First-principles data

chalcopyrite zinc germanium phosphide
functional: sX-LDA
calculated largest energy gap near the Fermi level: 1.536 eV
calculated HOMO-LUMO gap: 1.536 eV
measured: band gap = 2.2 eV (chalcopyrite, 298 K)

Cr2Ta2C3 (P-1), substitutional Zr on the Ta site (Zr_Ta), 1 of 10 replaced
functional: r2SCAN meta-GGA
ΔE_sub: -0.62 eV

Sc3IrO6 (R-3), neutral Ir vacancy (V_Ir) (site 1 of 2), 40-atom supercell, elemental reference states
functional: SevenNet-l3i5 (machine-learned potential)
E_f: -0.33 eV

YbNiC2(010) surface (Amm2), 4.5 Å thick
functional: r2SCAN meta-GGA
remark: 4f levels left out
VBM depth below vacuum: 4.32 eV

MgCuAs(11-20) surface (P3m1), 4.1 Å thick
functional: r²SCAN+D3(BJ)
surface energy σ: 1.00 J m⁻²

Hg4ZnSe2Te3 (Imm2)
functional: r2SCAN meta-GGA
atomic volume: 31.6 Å³/atom

Ga5Al2As6Sb (R3m), neutral Ga vacancy (V_Ga) (site 4 of 5), simulation box of 42 atoms
functional: DFT (PBEsol)
remark: doubtful: it relaxed to a cell whose proportions differ from the given one's by over 8%
total spin moment m_s of the cell: 0.219 Bohr magnetons
largest local spin magnetic moment μ_spin: 0.021 Bohr magnetons

NbOBr2, V substituting for Nb in a sheet, 1 in 8
functional: HSE06 hybrid DFT
VBM depth below vacuum: 6.37 eV

La2PdCu(010) surface (Amm2), 3.9 Å thick
functional: r2SCAN meta-GGA
E_vac − E_F: 2.53 eV

Au3Cu (R-3m), (11-20) surface, 7.1 Å film
functional: r2SCAN meta-GGA
mean NN distance: 2.647 Å
slab thickness between the outermost nuclei: 5.669 Å
shortest interatomic distance: 2.530 Å

La2WN4(010) surface (Fddd), 5.3 Å thick
functional: HISS
VBM depth below vacuum: 5.51 eV

MgFe4Rh5 (P4/mmm)
functional: r2SCAN meta-GGA
wavenumber of the lowest-lying optical phonon at the Brillouin zone centre (negative if imaginary): 71.39 cm-1

RbSO4F (P-1), substitutional Cl on the O site (Cl_O) (site 4 of 4), 1 of 16 replaced
functional: r2SCAN meta-GGA
total spin moment m_s of the cell: 1 Bohr magnetons
largest local spin magnetic moment μ_spin: 0.510 Bohr magnetons

YAgZrS4 (Imma)
functional: vdW-DF
effective mass of electrons: 0.35 m0

Zr8NO3 (C2/m)
functional: DFT-LDA
density of states within about 0.4 eV of the Fermi energy: 0.555 states/eV per atom

ScAlN2 (R3m), substitutional S on the N site (S_N) (next to 4 Sc), 1 of 16 replaced
functional: B3LYP
calculated largest energy gap near the Fermi level: 2.115 eV
calculated HOMO-LUMO gap: 1.711 eV
total spin moment m_s of the cell: 1 Bohr magnetons
largest local spin magnetic moment μ_spin: 0.112 Bohr magnetons

Ba2OsH6(111) surface (Fm-3m), 9.2 Å thick
functional: rVV10
VBM depth below vacuum: 2.71 eV

BaSrNCl (R3m), neutral interstitial O (O_i), 28-atom supercell, elemental reference states
functional: DFT (PBEsol)
E_f: -2.79 eV

Sr2Rh4ZnSn3 (C222), substitutional Bi on the Sn site (Bi_Sn) (5-fold site), 1 of 9 replaced
functional: DFT (PBEsol)
density of states within about 0.4 eV of the Fermi energy: 0.490 states/eV per atom

LaAg2Al2(100) surface (P4/nmm), 11.0 Å thick
functional: DFT (PBEsol)
density of states within about 0.2 eV of the Fermi energy: 0.742 states/eV per atom

CrTi3C2N2 (P4mm), neutral Cr vacancy (V_Cr), 32-atom supercell, elemental reference states
functional: r2SCAN meta-GGA
E_f: 2.77 eV

LiBa3SrBi3O12 (R-3m)
functional: TASK
effective mass of electrons: 0.41 m0

Ag3Ga2Al6 (R-3m), neutral Al vacancy (next to 9 Al and 3 Ga), 44-atom cell, from the pure elements
functional: MACE-MPA-0 (machine-learned potential)
E_f: 0.44 eV

HfAuAl (P-6m2), neutral Au-on-Hf antisite (Au_Hf), simulation box of 36 atoms
functional: r2SCAN meta-GGA
density of states within about 0.4 eV of the Fermi energy: 0.463 states/eV per atom

Rb2CaCl2I2(100) surface (I4/mmm), 13.3 Å thick
functional: HSEsol
calculated smallest valence-to-conduction band gap at the same k-point: 4.626 eV

MnCo3 (P-6m2), (11-20) surface, 3.7 Å film
functional: r2SCAN meta-GGA
surface energy σ: 2.00 J m⁻²

Zr6Co4AgAu (I4/mmm)
functional: MACE-MPA-0 (machine-learned potential)
atomic volume: 17.6 Å³/atom

FePt2 (I41/amd)
functional: r2SCAN meta-GGA
calculated band gap: 0.00 eV

V4NiGa(100) surface (Cmmm), 3.9 Å thick
functional: DFT-LDA
density of states within about 0.2 eV of the Fermi energy: 1.349 states/eV per atom

CrZrTaC3(010) surface (Imm2), 4.5 Å thick
functional: HSEsol
density of states within about 0.2 eV of the Fermi energy: 0.100 states/eV per atom
spin polarization near the Fermi level: 38.32 %
largest local spin magnetic moment μ_spin: 2.638 Bohr magnetons

BaYBi (I4/mmm)
functional: PET-OMAD-S (machine-learned potential)
wavenumber of the lowest-lying optical phonon at the Brillouin zone centre (negative if imaginary): 46.16 cm-1

FePd2O6 (P-31m), isolated sheet, 1-layer-thick film
functional: HSE12
total magnetic moment per atom: 0.22 Bohr magnetons per atom